Calculated properties

## K6Si2O7 (P21/c), at 8 GPa
PBE results
computed bandgap energy: 4.3 eV

## Rh2PtRu3 (No. 156), (0001) plane strained biaxially by -3%, remaining dimensions unchanged
PBEsol results
computed bandgap energy: 0.0 eV

## ZnMg6S7 (No. 166), biaxial ε_∥ = -2.25%, (0001) plane
PBE results
strain perpendicular to the (0001) plane: 1.222 %

## CoAuSn8 (C222)
RPBE results
DOS within ~0.2 eV of E_F: 0.380 states/eV per atom

## ReMoW2S8 (No. 156), biaxial ε_∥ = -1.6%, (0001) plane
GFN1-xTB (tight binding) results
remark: doubtful: it relaxed to a cell whose proportions differ from the given one's by over 8%
volume per atom: 17 Å3/atom

## zinc-blende cadmium(II) selenide
r2SCAN results
K_0: 52 GPa
measured: CdSe (P63mc): bulk modulus 53.2 GPa (ultrasonics)

## Ga3LuO6 (R3)
revPBE results
formation energy per atom: -2.0 eV atom⁻¹

## VHf2C3 (No. 164)
PBEsol results
formation energy per atom: -0.8 eV atom⁻¹

## ordered Ga0.75In0.25N (No. 156)
PBEsol results
lowest optical-branch frequency at the BZ center (negative for an imaginary mode): 76.11 cm^-1

## MoTi3N4 (No. 65)
LDA results
computed bandgap energy: 0.0 eV

## ordered Ge0.75Sn0.25 (No. 115)
PBE results
calculated density: 5.199 g/cm³
average nearest-neighbor distance: 2.566 angstrom
a-axis length: 4.231 angstrom
lattice parameter c: 6.007 angstrom
avg. NN distance at the Sn site (4 neighbors): 2.654 angstrom

## NiCoRu2Si8 (No. 8), -2% uniaxial deformation along [010]
PBEsol results
distance from Si to its farthest first-shell neighbor: 2.811 angstrom
average lateral strain: 0.750 %